Calculated properties

r2SCAN with HSE06 band edges gives thortveitite-type scandium pyrogermanate (remark: The perfect crystal gains by a distortion that a defect or a carrier set off in another calculation, so it is probably unstable at 0 K, and these numbers are for the undistorted form) a n type limit below conduction band of 2.11 eV.
r2SCAN+rVV10 with HSE06 band edges predicts that Hg3Rb2S4 (space group Ibam) has a n type limit below conduction band of 0.58 eV.
r2SCAN with HSE06 band edges gives HfAs8O18 (space group C2/c) (remark: only lower bounds) a n type limit below conduction band of 2.02 eV.
r2SCAN with HSE06 band edges gives tristrontium tungstate (space group P21/c) (remark: only lower bounds) a n type limit below conduction band of 0.26 eV.
r2SCAN with HSE06 band edges predicts that Mg3SrSiN4 (space group I41/a) has a n type limit below conduction band of 0.43 eV.
r2SCAN+rVV10 with HSE06 band edges gives InSiS3 (space group C2/m) a n type limit below conduction band of 0.89 eV.
r2SCAN+rVV10 with HSE06 band edges gives SnAu2K2S4 (space group P-1) a n type limit below conduction band of 0.66 eV.
r2SCAN with HSE06 band edges gives LiGeSe2 (space group P-1) (remark: only lower bounds) a n type limit below conduction band of 0.42 eV.
r2SCAN with HSE06 band edges predicts that RhScF6 (space group R-3) (remark: only lower bounds) has a n type limit below conduction band of 0.42 eV.
r2SCAN with HSE06 band edges gives In2Sc4O9 (space group P-3c1) a n type limit below conduction band of 1.04 eV.
r2SCAN with HSE06 band edges gives zircon-type scandium vanadate (remark: only lower bounds) a n type limit below conduction band of -0.28 eV.
r2SCAN with HSE06 band edges predicts that strontium gallate (space group P21/c) (remark: only lower bounds) has a n type limit below conduction band of -0.50 eV.